First-principles data

Q: What does ωB97M-V/SMD//B3LYP-D4 with no outer waters give for [Hf(C₆H₄NO₂)(OH)₃(H₂O)₂](aq) (capped octahedral, singlet, ligand bound by 1 carboxyl O and 1 ring N; ligand, in any protonation state: picolinate)?
A: The net atomic charge of hafnium from intrinsic atomic orbitals is 1.70 e, the intrinsic atomic orbital charge on the picolinate ligand is -0.51 e, the mean IAO partial charge on the H₂O ligands is 0.18 e, the mean IAO partial charge on the OH ligands is -0.51 e and the most positive H atomic charge (IAO) is 0.435 e.